{"formula": "CaBa3H4N4", "sg": "I4mm", "xc": "DFT-PBEsol", "formation energy [eV/atom]": -0.7}
{"formula": "Cu4TeSe5", "sg": "I4/m", "xc": "SevenNet-l3i5 (machine-learned potential)", "formation energy [eV/atom]": 0.0}
{"formula": "Ti2Hf3Sc", "sg": "Amm2", "xc": "AM05", "remark": "doubtful: it includes the strain energy of another functional's geometry", "formation energy [eV/atom]": 0.0}
{"formula": "Pb3SSe2", "sg": "C2/c", "xc": "PET-OMat-S (machine-learned potential)", "formation energy [eV/atom]": -0.6}
{"formula": "Ag2KPS4", "sg": "I-42m", "xc": "DFT-PBEsol", "formation energy [eV/atom]": -0.5}
{"formula": "Ga5PAs3Sb", "sg": "Imm2", "xc": "SCAN+rVV10", "formation energy [eV/atom]": -0.3}
{"formula": "BaPbTe2", "sg": "R-3m", "xc": "rSCAN", "remark": "doubtful: it includes the strain energy of another functional's geometry", "formation energy [eV/atom]": -1.3}
{"formula": "In2Ag2MgBa", "sg": "P-3m1", "xc": "PET-MAD-S 1.6 (machine-learned potential)", "formation energy [eV/atom]": -0.4}
{"formula": "W2MoZr3Si3", "sg": "Amm2", "xc": "optPBE-vdW", "formation energy [eV/atom]": -0.5}
{"formula": "Sr2BaSiO5", "sg": "Fmmm", "xc": "DFT (r2SCAN)", "formation energy [eV/atom]": -3.1}
{"formula": "Cu3VS4", "sg": "P-43m", "xc": "DFT-PBEsol", "formation energy [eV/atom]": -0.5}
{"formula": "Ta2Ti2N3", "sg": "I4/mmm", "xc": "DFT-PBEsol", "formation energy [eV/atom]": -1.5}
{"formula": "SrYZn2Si2", "sg": "P-3m1", "xc": "DFT (LDA)", "formation energy [eV/atom]": -0.6}
{"formula": "AlGaCdSSe3", "sg": "P1", "xc": "TM", "formation energy [eV/atom]": -0.7}
{"formula": "Zn4CdTe5", "sg": "I-4m2", "xc": "DFT-PBEsol", "formation energy [eV/atom]": -0.4}
{"formula": "K2NaAuO", "sg": "P4/mmm", "xc": "DFT (r2SCAN)", "formation energy [eV/atom]": -0.9}